Calculated properties

Ta(C6H5O)(OH)5⁻ (aq) (octahedral, singlet, ligand bound by 1 phenolic O; ligand, in any protonation state: phenolate) was studied in ωB97M-V/SMD//B3LYP-D4 with no outer waters, where its HOMO energy equals -8.318 eV, its LUMO energy (may be a diffuse state) equals 0.855 eV, its continuum solvation energy equals -280.5 kJ/mol and its dipole moment (about the center of mass) equals 7.73 D.
[Ag(C3H2O4)2]3- in aqueous media (linear, singlet, ligand bound by 2 carboxyl O; ligand, in any protonation state: malonate) was studied in ωB97M-V/SMD//B3LYP-D4 with no outer waters, where its HOMO energy equals -9.152 eV, its LUMO energy (may be a diffuse state) equals 0.850 eV, its continuum solvation energy equals -1438.7 kJ/mol and its dipole moment (about the center of mass) equals 1.18 D.
Within ωB97M-V/SMD//B3LYP-D4 with no outer waters, [Hf(C4H3O5)(OH)3]2- (solvent: water) (distorted octahedral, singlet, ligand bound by 1 alcohol O and 2 carboxyl O; ligand, in any protonation state: L-malate) is found to have a HOMO energy of -9.241 eV, a LUMO energy (may be a diffuse state) of 0.893 eV, a continuum solvation energy of -785.8 kJ/mol and a dipole moment (about the center of mass) of 6.14 D.
Within ωB97M-V/SMD//B3LYP-D4 with no outer waters, [MoO2(C3H2O4)(C3H3O4)(OH)]2- (solvent: water) (distorted octahedral, singlet, ligand bound by 3 carboxyl O, protonated at carboxyl O; ligand, in any protonation state: malonate) is found to have a HOMO energy of -9.942 eV, a LUMO energy (may be a diffuse state) of 0.123 eV, a continuum solvation energy of -687.6 kJ/mol and a dipole moment (about the center of mass) of 4.65 D.
Within ωB97M-V/SMD//B3LYP-D4 with no outer waters, CeBr(H2O)8³⁺ (aq) (tricapped trigonal prismatic, singlet) is found to have a HOMO energy of -10.251 eV, a LUMO energy (may be a diffuse state) of -3.311 eV, a continuum solvation energy of -1869.9 kJ/mol and a dipole moment (about the center of mass) of 21.64 D.
Within ωB97M-V/SMD//B3LYP-D4 with no outer waters, aqueous [Fe(C7H4O3)(H2O)4]⁺ (octahedral, sextet, ligand bound by 1 carboxyl O and 1 phenolic O; ligand, in any protonation state: salicylate) is found to have a HOMO energy of -8.539 eV, a LUMO energy (may be a diffuse state) of -1.652 eV, a continuum solvation energy of -394.0 kJ/mol and a dipole moment (about the center of mass) of 18.73 D.
Within ωB97M-V/SMD//B3LYP-D4 with no outer waters, [Zr(H2PO4)2(H2O)6]2+ in water (square antiprismatic, singlet, ligand bound by 2 phosphoryl O, protonated at phosphoryl O ×4; ligand, in any protonation state: phosphate) is found to have a HOMO energy of -11.106 eV, a LUMO energy (may be a diffuse state) of 0.337 eV, a continuum solvation energy of -1022.2 kJ/mol and a dipole moment (about the center of mass) of 31.31 D.
Within ωB97M-V/SMD//B3LYP-D4 with no outer waters, [AsO2(C2O4)(OH)]2- (solvent: water) (distorted tetrahedral, singlet, ligand bound by 1 carboxyl O; ligand, in any protonation state: oxalate) is found to have a HOMO energy of -9.454 eV, a LUMO energy (may be a diffuse state) of 0.780 eV, a continuum solvation energy of -815.0 kJ/mol and a dipole moment (about the center of mass) of 10.66 D.
[GeOCl(OH)]2- (solvent: water) (TPY-3 geometry, singlet spin state) was studied in ωB97M-V/SMD//B3LYP-D4 with no outer waters, where its HOMO energy equals -7.539 eV, its LUMO energy (may be a diffuse state) equals 1.345 eV, its continuum solvation energy equals -904.8 kJ/mol and its dipole moment (about the center of mass) equals 8.03 D.